r²SCAN run on monoclinic Co₂PdSe₄ (C2/m) finished: unscreened Drude plasma energy = 3.35 eV, minimum unscreened plasma energy over polarizations = 2.29 eV, lowest plasmon energy = 20.83 eV, Q_LSP (−ε′/ε″) at 633 nm = 0.12, solar absorptance of an opaque sample = 46 %, luminous transmittance of a 10 nm thick film = 29 %
r²SCAN run on tetragonal Na₄PaO₅ (I4/m) finished: unscreened Drude plasma energy = 1.09 eV, lowest plasmon energy = 10.67 eV, solar absorptance of an opaque sample = 87 %, luminous transmittance of a 10 nm thick film = 78 %, bandwidth of hyperbolic dispersion = 0.00 eV, mean imaginary part of the interband dielectric function from 800 to 2500 nm = 1.6
r²SCAN run on orthorhombic Nb₄AuAl (Cmmm) finished: unscreened Drude plasma energy = 5.21 eV, minimum unscreened plasma energy over polarizations = 3.81 eV, lowest plasmon energy = 17.01 eV, Q_LSP (−ε′/ε″) at 633 nm = 0.24, solar absorptance of an opaque sample = 37 %, luminous transmittance of a 10 nm thick film = 23 %
r2SCAN+rVV10 run on LiRaPo2 (P4/nmm) finished: unscreened Drude plasma energy = 4.17 eV, minimum unscreened plasma energy over polarizations = 0.08 eV, lowest plasmon energy = 2.01 eV, energy width of the transparent range above the plasmon = 0.70 eV, solar absorptance of an opaque sample = 55 %, luminous transmittance of a 10 nm thick film = 88 %
r²SCAN run on LaZnAl3 (I-4m2) finished: unscreened Drude plasma energy = 3.51 eV, minimum unscreened plasma energy over polarizations = 3.17 eV, lowest plasmon energy = 13.30 eV, solar absorptance of an opaque sample = 38 %, luminous transmittance of a 10 nm thick film = 16 %, bandwidth of hyperbolic dispersion = 0.00 eV
r²SCAN run on orthorhombic Mg₃Cu₄P₄ (Immm) finished: unscreened Drude plasma energy = 2.81 eV, minimum unscreened plasma energy over polarizations = 2.16 eV, lowest plasmon energy = 17.74 eV, solar absorptance of an opaque sample = 60 %, luminous transmittance of a 10 nm thick film = 30 %, bandwidth of hyperbolic dispersion = 0.09 eV
r²SCAN run on tetragonal Mo₂N finished: unscreened Drude plasma energy = 5.26 eV, minimum unscreened plasma energy over polarizations = 4.99 eV, lowest plasmon energy = 13.55 eV, solar absorptance of an opaque sample = 38 %, luminous transmittance of a 10 nm thick film = 14 %, bandwidth of hyperbolic dispersion = 0.00 eV
r²SCAN run on monoclinic RhPt₂Zn₆ (C2/m) finished: unscreened Drude plasma energy = 6.15 eV, minimum unscreened plasma energy over polarizations = 4.95 eV, lowest plasmon energy = 13.07 eV, Q_LSP (−ε′/ε″) at 633 nm = 0.46, solar absorptance of an opaque sample = 34 %, luminous transmittance of a 10 nm thick film = 28 %
r²SCAN run on orthorhombic NbW₁₄Mo (Cmmm) finished: unscreened Drude plasma energy = 7.13 eV, lowest plasmon energy = 15.71 eV, solar absorptance of an opaque sample = 38 %, luminous transmittance of a 10 nm thick film = 17 %, bandwidth of hyperbolic dispersion = 0.00 eV, mean imaginary part of the interband dielectric function from 800 to 2500 nm = 23
r²SCAN run on Ti6SnBi (Pm-3) finished: unscreened Drude plasma energy = 2.65 eV, lowest plasmon energy = 16.66 eV, Q_LSP (−ε′/ε″) at 633 nm = 0.05, solar absorptance of an opaque sample = 44 %, luminous transmittance of a 10 nm thick film = 25 %, mean imaginary part of the interband dielectric function from 800 to 2500 nm = 36
r²SCAN run on orthorhombic BaCaGa₃ (Cmcm) finished: unscreened Drude plasma energy = 2.66 eV, minimum unscreened plasma energy over polarizations = 1.93 eV, lowest plasmon energy = 10.74 eV, Q_LSP (−ε′/ε″) at 633 nm = 0.06, solar absorptance of an opaque sample = 52 %, luminous transmittance of a 10 nm thick film = 37 %
r²SCAN run on tetragonal La₂ZnGa₇ (P4̄m2) finished: unscreened Drude plasma energy = 4.35 eV, minimum unscreened plasma energy over polarizations = 2.89 eV, lowest plasmon energy = 13.51 eV, Q_LSP (−ε′/ε″) at 633 nm = 0.18, solar absorptance of an opaque sample = 35 %, luminous transmittance of a 10 nm thick film = 16 %
r²SCAN run on orthorhombic Ba₃Al₂Si₂ (Immm) finished: unscreened Drude plasma energy = 2.08 eV, minimum unscreened plasma energy over polarizations = 0.61 eV, lowest plasmon energy = 0.67 eV, energy width of the transparent range above the plasmon = 0.00 eV, solar absorptance of an opaque sample = 60 %, luminous transmittance of a 10 nm thick film = 34 %
r²SCAN run on tetragonal Y₅AgAu₄ (P4/mmm) finished: unscreened Drude plasma energy = 5.11 eV, minimum unscreened plasma energy over polarizations = 4.74 eV, lowest plasmon energy = 11.11 eV, Q_LSP (−ε′/ε″) at 633 nm = 0.69, solar absorptance of an opaque sample = 38 %, luminous transmittance of a 10 nm thick film = 56 %
r²SCAN run on LaYIr2Ga4 (Amm2) finished: unscreened Drude plasma energy = 3.67 eV, minimum unscreened plasma energy over polarizations = 3.20 eV, lowest plasmon energy = 14.36 eV, solar absorptance of an opaque sample = 44 %, luminous transmittance of a 10 nm thick film = 26 %, bandwidth of hyperbolic dispersion = 0.00 eV
r²SCAN run on tetragonal BaAuGe₃ (I4mm) finished: unscreened Drude plasma energy = 4.89 eV, minimum unscreened plasma energy over polarizations = 2.42 eV, lowest plasmon energy = 11.97 eV, Q_LSP (−ε′/ε″) at 633 nm = 0.06, solar absorptance of an opaque sample = 41 %, luminous transmittance of a 10 nm thick film = 23 %
r²SCAN run on tetragonal ScMnCoB₂ (I4̄m2) finished: unscreened Drude plasma energy = 3.35 eV, minimum unscreened plasma energy over polarizations = 2.44 eV, lowest plasmon energy = 19.44 eV, solar absorptance of an opaque sample = 43 %, luminous transmittance of a 10 nm thick film = 20 %, bandwidth of hyperbolic dispersion = 0.00 eV
r²SCAN run on orthorhombic BaPd₂Ga₂Al (Cmcm) finished: unscreened Drude plasma energy = 3.57 eV, minimum unscreened plasma energy over polarizations = 3.40 eV, lowest plasmon energy = 11.92 eV, Q_LSP (−ε′/ε″) at 633 nm = 0.28, solar absorptance of an opaque sample = 41 %, luminous transmittance of a 10 nm thick film = 32 %
r²SCAN run on TiPtAl (P-62c) finished: unscreened Drude plasma energy = 1.46 eV, minimum unscreened plasma energy over polarizations = 1.06 eV, lowest plasmon energy = 15.92 eV, Q_LSP (−ε′/ε″) at 633 nm = 0.04, solar absorptance of an opaque sample = 42 %, luminous transmittance of a 10 nm thick film = 20 %
r²SCAN run on orthorhombic Sr₂RhCuAl₄ (Amm2) finished: unscreened Drude plasma energy = 3.85 eV, minimum unscreened plasma energy over polarizations = 3.15 eV, lowest plasmon energy = 12.80 eV, Q_LSP (−ε′/ε″) at 633 nm = 0.58, solar absorptance of an opaque sample = 41 %, luminous transmittance of a 10 nm thick film = 45 %
r²SCAN run on YbRuIrSi2 (I-4m2) finished: unscreened Drude plasma energy = 3.82 eV, minimum unscreened plasma energy over polarizations = 3.53 eV, lowest plasmon energy = 17.76 eV, solar absorptance of an opaque sample = 48 %, luminous transmittance of a 10 nm thick film = 30 %, bandwidth of hyperbolic dispersion = 0.00 eV
r²SCAN run on tetragonal EuFe₄Al₈ (I4/mmm) finished: unscreened Drude plasma energy = 3.71 eV, minimum unscreened plasma energy over polarizations = 3.02 eV, lowest plasmon energy = 16.70 eV, solar absorptance of an opaque sample = 43 %, luminous transmittance of a 10 nm thick film = 29 %, bandwidth of hyperbolic dispersion = 0.00 eV
r²SCAN run on orthorhombic HoAu (Cmcm) finished: unscreened Drude plasma energy = 4.02 eV, minimum unscreened plasma energy over polarizations = 3.78 eV, lowest plasmon energy = 13.29 eV, Q_LSP (−ε′/ε″) at 633 nm = 0.70, solar absorptance of an opaque sample = 36 %, luminous transmittance of a 10 nm thick film = 33 %
r²SCAN run on tetragonal RhPt₆Cu₂ (P4₂/mnm) finished: unscreened Drude plasma energy = 3.11 eV, minimum unscreened plasma energy over polarizations = 2.91 eV, Q_LSP (−ε′/ε″) at 633 nm = 0.77, solar absorptance of an opaque sample = 25 %, luminous transmittance of a 10 nm thick film = 15 %, bandwidth of hyperbolic dispersion = 0.00 eV
r2SCAN+rVV10 run on orthorhombic SrRhBi₂ (Immm) finished: unscreened Drude plasma energy = 3.14 eV, minimum unscreened plasma energy over polarizations = 2.77 eV, lowest plasmon energy = 12.93 eV, solar absorptance of an opaque sample = 48 %, luminous transmittance of a 10 nm thick film = 31 %, bandwidth of hyperbolic dispersion = 0.00 eV
r²SCAN run on hexagonal Au₉Ga₂Bi (P6/mmm) finished: unscreened Drude plasma energy = 5.35 eV, lowest plasmon energy = 11.40 eV, Q_LSP (−ε′/ε″) at 633 nm = 0.92, solar absorptance of an opaque sample = 28 %, luminous transmittance of a 10 nm thick film = 22 %, bandwidth of hyperbolic dispersion = 0.00 eV
r2SCAN+rVV10 run on rhombohedral SrCaPdAl (R3m) finished: unscreened Drude plasma energy = 4.44 eV, minimum unscreened plasma energy over polarizations = 3.81 eV, lowest plasmon energy = 8.63 eV, Q_LSP (−ε′/ε″) at 633 nm = 1.8, solar absorptance of an opaque sample = 29 %, luminous transmittance of a 10 nm thick film = 61 %
r²SCAN run on tetragonal Y₂RuIn₈ (P4/mmm) finished: unscreened Drude plasma energy = 4.33 eV, minimum unscreened plasma energy over polarizations = 3.56 eV, lowest plasmon energy = 12.38 eV, Q_LSP (−ε′/ε″) at 633 nm = 0.20, solar absorptance of an opaque sample = 36 %, luminous transmittance of a 10 nm thick film = 17 %
r²SCAN run on rhombohedral RhIr (R3̄m) finished: unscreened Drude plasma energy = 9.90 eV, minimum unscreened plasma energy over polarizations = 9.72 eV, Q_LSP (−ε′/ε″) at 633 nm = 0.76, solar absorptance of an opaque sample = 18 %, luminous transmittance of a 10 nm thick film = 9 %, bandwidth of hyperbolic dispersion = 0.00 eV
r2SCAN+rVV10 run on rhombohedral Sb(SeO₃)₂ (R3) finished: unscreened Drude plasma energy = 1.86 eV, minimum unscreened plasma energy over polarizations = 0.75 eV, lowest plasmon energy = 1.00 eV, interband absorption edge = 2.57 eV, energy width of the transparent range above the plasmon = 1.57 eV, solar absorptance of an opaque sample = 81 %
r²SCAN run on rhombohedral Ba₂Pd₆BSb (R3̄m) finished: unscreened Drude plasma energy = 2.52 eV, minimum unscreened plasma energy over polarizations = 2.40 eV, lowest plasmon energy = 11.11 eV, Q_LSP (−ε′/ε″) at 633 nm = 0.01, solar absorptance of an opaque sample = 49 %, luminous transmittance of a 10 nm thick film = 36 %
r²SCAN run on trigonal ZrTi₃Sb₂P₂ (P3m1) finished: unscreened Drude plasma energy = 2.22 eV, minimum unscreened plasma energy over polarizations = 2.00 eV, lowest plasmon energy = 18.47 eV, solar absorptance of an opaque sample = 48 %, luminous transmittance of a 10 nm thick film = 28 %, bandwidth of hyperbolic dispersion = 0.00 eV